First-principles data

When the reaction BHOC(CF3)(CHC(CF3)(O))* → hfac* + BH* on Ir(100) (hfac: hexafluoroacetylacetonate) is calculated with rev-vdW-DF2 (remark: not checked against measurements), the energy change of the surface reaction, each species adsorbed on its own is -0.44 eV.

When the reaction BH3 → BH2* + H* (dissociative adsorption) on clean Rh(111) (0.99 nm² slab cell) is calculated with RPBE//r2SCAN+rVV10 (remark: not checked against measurements; its electronic state is in doubt; other bonds change too; r2SCAN+rVV10's magnetism here may be an artefact), the overall reaction energy, from the separated reactants to the product is -2.14 eV.